Computed values

Calculations on a surface Co atom (bonded to H and 9 Co, and to Si of the adsorbate; 0.1 Å above the adsorbate-free surface's top heavy atom; one of 4 alike) beside reacted Si2H6 (split into H4Si2 (on Co) and 2 × H (on Co)) on bare (0001)-oriented cobalt surface (θ = 1.19 nm⁻²) with r2SCAN ΔSCF on r2SCAN+rVV10 geometries (remark: its lab check passed, but had no case like this; other products may be lower; about the mean of a spin-split line) yield an E<sub>B</sub>(Co 2p3/2) − E<sub>B</sub>(substrate Co 2p3/2) of -0.02 eV, an initial-state part of BE(Co 2p3/2) − BE(substrate Co 2p3/2) of -0.12 eV and a final-state relaxation term in BE(Co 2p3/2) − BE(substrate Co 2p3/2) of 0.10 eV.